In experiments on ZnSiO3 (ilmenite, R-3), the density is 5.253 g/cm³ (X-ray density, powder X-ray diffraction). PBEsol gives monoclinic ZnSiO3 in C2/m, no. 12 a ρ of 4.944 g/cm³, an average distance from each atom to its closest neighbor of 1.766 Å, a lattice constant a of 12.19 Å, a lattice parameter b of 2.822 Å, a lattice constant c of 5.728 Å and a conventional-cell β of 105.4 deg.
PBEsol gives Si2GeO6 in C222 a ρ of 2.790 g/cm³, an average distance from each atom to its closest neighbor of 1.640 Å, a lattice constant a of 5.172 Å, a lattice parameter b of 9.083 Å, a lattice constant c of 5.695 Å and a mean Si–neighbor distance (4 nearest neighbors) of 1.626 Å.
PBEsol gives ScInGa2N4 in Pm a ρ of 5.675 g/cm³, an average distance from each atom to its closest neighbor of 1.986 Å, a lattice constant a of 5.299 Å, a lattice parameter b of 3.333 Å, a lattice constant c of 5.886 Å and a conventional-cell β of 90.14 deg.
PBEsol gives monoclinic Mg3Zn3Te2Se4 in Cm, no. 8 a ρ of 4.435 g/cm³, an average distance from each atom to its closest neighbor of 2.514 Å, a lattice constant a of 7.250 Å, a lattice parameter b of 12.58 Å, a lattice constant c of 6.898 Å and a conventional-cell β of 90.03 deg.
PBE predicts that monoclinic BiSb5As6 in Cm, no. 8 has a ρ of 6.399 g/cm³, an average distance from each atom to its closest neighbor of 2.682 Å, a lattice constant a of 7.872 Å, a lattice parameter b of 12.39 Å, a lattice constant c of 7.118 Å and a conventional-cell β of 108.7 deg.
PBEsol predicts that monoclinic Ta4AsP3 in C2, no. 5 has a ρ of 11.65 g/cm³, an average distance from each atom to its closest neighbor of 2.521 Å, a lattice constant a of 4.732 Å, a lattice parameter b of 11.36 Å, a lattice constant c of 4.731 Å and a conventional-cell β of 90.40 deg.
LDA predicts that monoclinic MoRuCoPtSi8 in P2/m, no. 10 has a ρ of 6.492 g/cm³, an average distance from each atom to its closest neighbor of 2.346 Å, a lattice constant a of 7.278 Å, a lattice parameter b of 3.579 Å, a lattice constant c of 7.403 Å and a conventional-cell β of 116.3 deg.
r2SCAN predicts that orthorhombic BaPbHfZrO6 in Pmmm, no. 47 has a ρ of 8.140 g/cm³, an average distance from each atom to its closest neighbor of 2.253 Å, a lattice constant a of 4.170 Å, a lattice parameter b of 5.894 Å, a lattice constant c of 5.895 Å and a mean Hf–neighbor distance (6 nearest neighbors) of 2.079 Å.
PBE predicts that luzonite-type InGa3P4 has a ρ of 4.193 g/cm³, an average distance from each atom to its closest neighbor of 2.418 Å, a lattice constant a of 5.618 Å, a mean In–neighbor distance (4 nearest neighbors) of 2.530 Å and a mean Ga–neighbor distance (4 nearest neighbors) of 2.402 Å.
PBEsol predicts that orthorhombic Ba-Sr-Hg-Bi compound BaSrHgBi2 in Ima2, no. 46 has a ρ of 7.631 g/cm³, an average distance from each atom to its closest neighbor of 3.128 Å, a lattice constant a of 7.162 Å, a lattice parameter b of 14.18 Å, a lattice constant c of 7.228 Å and a mean Ba–neighbor distance (8 nearest neighbors) of 3.549 Å.
r2SCAN gives rhombohedral KLiTaNbO6 in R3, no. 146 a ρ of 5.583 g/cm³, an average distance from each atom to its closest neighbor of 1.995 Å, a lattice constant a of 5.543 Å, a lattice constant c of 13.95 Å, a mean Ta–neighbor distance (6 nearest neighbors) of 2.003 Å and a mean Nb–neighbor distance (6 nearest neighbors) of 2.000 Å.
PBEsol gives monoclinic lanthanum lutetium yttrium oxide (La2LuYO6) in Pm, no. 6 a ρ of 7.368 g/cm³, an average distance from each atom to its closest neighbor of 2.253 Å, a lattice constant a of 5.826 Å, a lattice parameter b of 3.745 Å, a lattice constant c of 6.587 Å and a conventional-cell β of 90.64 deg.
PBE predicts that tetragonal Ti-Ta-Nb-Co compound Ti2TaNbCo12 in I4/mmm, no. 139 has a ρ of 9.413 g/cm³, an average distance from each atom to its closest neighbor of 2.542 Å, a lattice constant a of 5.127 Å, a lattice constant c of 14.45 Å, a mean Nb–neighbor distance (12 nearest neighbors) of 2.575 Å and a mean Ta–neighbor distance (12 nearest neighbors) of 2.576 Å.
PBE predicts that orthorhombic PbGeCl4 in Pmn21, no. 31 has a ρ of 3.572 g/cm³, an average distance from each atom to its closest neighbor of 2.643 Å, a lattice constant a of 4.135 Å, a lattice parameter b of 7.705 Å and a mean Ge–neighbor distance (7 nearest neighbors) of 2.991 Å.
PBEsol gives AlIn3N4 in Pm-3m a ρ of 7.618 g/cm³, an average distance from each atom to its closest neighbor of 2.267 Å, a lattice constant a of 4.533 Å, a mean Al–neighbor distance (6 nearest neighbors) of 2.267 Å and a mean In–neighbor distance (6 nearest neighbors) of 2.267 Å.
PBE+D3(BJ) predicts that Sn3Hf3S6Te4Se2 in P3 has a ρ of 6.339 g/cm³, an average distance from each atom to its closest neighbor of 2.659 Å, a lattice constant a of 6.546 Å, a lattice constant c of 12.37 Å, a mean Se–neighbor distance (3 nearest neighbors) of 2.687 Å and a mean Te–neighbor distance (3 nearest neighbors) of 2.889 Å.
PBEsol predicts that tetragonal Al4Sb2AsP in P-42m, no. 111 has a ρ of 3.773 g/cm³, an average distance from each atom to its closest neighbor of 2.483 Å, a lattice constant a of 5.856 Å, a lattice constant c of 5.869 Å, a mean As–neighbor distance (4 nearest neighbors) of 2.495 Å and a mean Sb–neighbor distance (4 nearest neighbors) of 2.620 Å.
PBE gives monoclinic AlBP2 in Cm, no. 8 a ρ of 2.606 g/cm³, an average distance from each atom to its closest neighbor of 2.087 Å, a lattice constant a of 6.159 Å, a lattice parameter b of 10.65 Å, a lattice constant c of 5.816 Å and a conventional-cell β of 90.16 deg.
PBE+D3(BJ) predicts that SnPbO2 in P4mm has a ρ of 7.946 g/cm³, an average distance from each atom to its closest neighbor of 2.255 Å, a mean Pb–neighbor distance (4 nearest neighbors) of 2.362 Å and a mean Sn–neighbor distance (4 nearest neighbors) of 2.219 Å.
LDA predicts that ScGaIn2O6 in R3 has a ρ of 6.468 g/cm³, an average distance from each atom to its closest neighbor of 2.010 Å, a lattice constant a of 5.277 Å, a lattice constant c of 14.06 Å and a mean In–neighbor distance (6 nearest neighbors) of 2.171 Å.
PBE predicts that tetragonal tin silicide (Sn3Si) in P-4m2, no. 115 has a ρ of 4.961 g/cm³, an average distance from each atom to its closest neighbor of 2.716 Å, a mean Si–neighbor distance (4 nearest neighbors) of 2.677 Å and a mean Sn–neighbor distance (4 nearest neighbors) of 2.782 Å.
LDA gives monoclinic HfGe3O8 in C2/m, no. 12 a ρ of 7.317 g/cm³, an average distance from each atom to its closest neighbor of 1.897 Å, a lattice constant a of 8.905 Å, a lattice parameter b of 5.952 Å, a lattice constant c of 4.491 Å and a conventional-cell β of 91.03 deg.
PBE gives orthorhombic ruthenium nickel tin silicide (RuNiSnSi) in Pmn21, no. 31 a ρ of 7.977 g/cm³, an average distance from each atom to its closest neighbor of 2.415 Å, a lattice constant a of 3.690 Å, a lattice parameter b of 6.265 Å, a lattice constant c of 5.521 Å and a mean Sn–neighbor distance (8 nearest neighbors) of 2.919 Å.
PBE+D3(BJ) gives rhombohedral In2Ga2TeS3 in R3m, no. 160 a ρ of 4.788 g/cm³, an average distance from each atom to its closest neighbor of 2.520 Å, a lattice constant a of 3.858 Å, a lattice constant c of 47.86 Å, a mean S–neighbor distance (3 nearest neighbors) of 2.457 Å and a mean Te–neighbor distance (3 nearest neighbors) of 2.792 Å.